Within HSE06 on r2SCAN geometries, an O atom (bonded to 2 Ga and 1 Zn; 3.63 Å from the defect) at interstitial H (charge -1; as a hydroxyl; nearest metals Zn at 2.6 Å, In at 2.7 Å, Ga at 2.7 Å, Zn at 2.8 Å and Ga at 2.9 Å) in low-density a-InGaZnO4 model with ρ = 4.75 g·cm⁻³ (remark: such values missed their lab check; a learned potential made the glass; metals trap two of the electrons, and in HSE06 such forms are almost never as stable as charge +1; includes a lasting rearrangement of the glass; the sign means little, as η is near 1) is found to have an oxygen-17 quadrupolar coupling C_Q of 4.53 MHz.